Computed values

| formula | case | method | remark | ΔEB(In 1s, initial state) with respect to the pristine-film In average [eV] | initial-state In 1s core-level binding energy shift relative to the same atom in the defect-free structure [eV] |
|---|---|---|---|---|---|
| amorphous InGaZnO4 | In atom (bonded to 6 O; to 5 O without the defect; 3.92 Å from the defect) at an O vacancy (charge +2; the missing O was bonded to 2 Ga and 1 Zn; nearest metals Ga at 2.1 Å, Zn at 2.2 Å, Ga at 2.6 Å, Zn at 3.0 Å and In at 3.2 Å) | r²SCAN | not checked against measurements; a learned potential made the glass; without the cell's charged background, about 0.2 eV higher per unit of positive charge; with the core hole its sign may differ | 0.34 | 0.51 |